At the r2SCAN+D3(BJ)-ATM level, thiourea (CH4N2S) phase VI in Pnma (at 3 GPa) shows an electron effective mass of 1.65 m₀.